Calculated properties

Formula & Space group & Functional & Result \\
\hline
ZrRhB$_{4}$ & Pbam & DFT (r2SCAN) & volume 10 Å³/atom \\
C10H12ClNO & P-1 & hybrid DFT (HSE06) & computed band gap 4.4 eV \\